First-principles data

Calculations on the (010) surface of InGa3P2As2 in Cm (6.0 Å film) with revPBE+D3(BJ) yield a calculated band gap of 0.42 eV.
With DFT (PBE), we obtain for Pd substituting for Cu in AlCu in R-3m (1 in 16) a density of states within about 0.4 eV of the Fermi energy of 0.321 states/eV per atom.